Simulation summary

intralayer Fe interstitial in free-standing monolayer 2H-MoTe₂ by r2SCAN+rVV10 (remark: such values missed their lab check) => transition level above valence band (+2/+1) -0.55 eV, transition level below conduction band (+2/+1) 1.73 eV, transition level relative to the vacuum level (+2/+1) -5.63 eV, transition level above valence band (+1/0) 0.38 eV, transition level below conduction band (+1/0) 0.80 eV, transition level relative to the vacuum level (+1/0) -4.70 eV
Si2ON2 (Cmc21), interstitial W by HSE06 hybrid DFT (remark: a lower state may be missing; spin-orbit coupling matters here, and is left out; less sure for a partly filled d or f shell; a charge may not be stable; the host's gap may be too narrow; this method missed its lab check) => transition level above valence band (+2/+1) 3.14 eV, transition level below conduction band (+2/+1) 3.45 eV, transition level above valence band (+1/0) 3.17 eV, transition level below conduction band (+1/0) 3.43 eV, transition level above valence band (-1/-2) 5.38 eV, transition level below conduction band (-1/-2) 1.22 eV
3C-SiC, oxygen incorporated on the carbon sublattice, in its lowest form at each charge by HSE06 hybrid DFT (remark: one charge would lose its carrier to a band; not checked against measurements) => transition level above valence band (+1/0) 2.32 eV, pressure coefficient of the transition level's height above the valence band (+1/0) 10 meV/GPa, pressure coefficient of the transition level's depth below the conduction band (+1/0) -12 meV/GPa
beta-Ga₂O₃, nickel interstitial defect by G₀W₀@r2SCAN + r2SCAN relaxation energies (remark: a lower state may be missing; less sure for a partly filled d or f shell; the host's gap may be too narrow; not converged with the cell's size; not checked against measurements) => transition level above valence band (+1/0) 4.26 eV
m-ZrO₂, boron incorporated on the oxygen sublattice, on the 4e site with 3 Zr + 1 O neighbours at a mean 2.21 Å by HSE06 hybrid DFT (remark: the host's gap may be too narrow) => transition level above valence band (+3/+1) 3.70 eV, transition level below conduction band (+3/+1) 1.57 eV, transition level above valence band (+1/-1) 4.50 eV, transition level below conduction band (+1/-1) 0.77 eV, transition level above valence band (-1/-3) 4.72 eV, transition level below conduction band (-1/-3) 0.55 eV
Ru atom inserted into amorphous Zr₂Al₂O₇, mean over cells' lowest sites by r2SCAN meta-GGA (remark: not checked against measurements; a learned potential made the glass) => transition level above valence band (+4/+3) 1.04 eV, transition level above valence band (+3/+2) 1.79 eV, transition level above valence band (+2/0) 2.47 eV, transition level above valence band (0/-1) 3.69 eV
rhombohedral InSe, fluorine interstitial defect by r2SCAN+rVV10 with HSE06 band edges + a hydrogenic model with r2SCAN's band mass (remark: a lower state may be missing) => transition level above valence band (0/-1) 0.04 eV, transition level below conduction band (0/-1) 1.11 eV
zinc-blende BP (#216), molybdenum interstitial defect by HSE06 hybrid DFT (remark: a lower state may be missing; less sure for a partly filled d or f shell; this method missed its lab check) => transition level above valence band (+1/0) 0.69 eV, transition level below conduction band (+1/0) 1.27 eV
InAl7N8 (Cm), Ag on In's site, an ordered alloy by r2SCAN with HSE06 band edges (remark: less sure for a partly filled d or f shell; the host's gap may be too narrow) => transition level above valence band (+1/0) 1.31 eV, transition level below conduction band (+1/0) 3.22 eV
bixbyite Y₂O₃, copper interstitial defect by DD-RSH-CAM (remark: a lower state may be missing; the carriers may be the host's own; less sure for a partly filled d or f shell; the host's gap may be too wide; this method missed its lab check) => transition level above valence band (+2/+1) 3.24 eV, transition level below conduction band (+2/+1) 3.84 eV
rhombohedral AlF₃, tungsten incorporated on the aluminum sublattice by r2SCAN with HSE06 band edges (remark: spin-orbit coupling matters here, and is left out; less sure for a partly filled d or f shell; the host's gap may be too narrow) => transition level above valence band (+1/0) 5.51 eV, transition level below conduction band (+1/0) 5.01 eV
MgO (Fm-3m), Cu on Mg's site by r2SCAN with HSE06 band edges (remark: not converged with the cell's size; less sure for a partly filled d or f shell; a charge may not be stable; the carriers may be the host's own; the host's gap may be too narrow; this method missed its lab check) => transition level above valence band (+2/+1) 0.08 eV, transition level below conduction band (+2/+1) 6.46 eV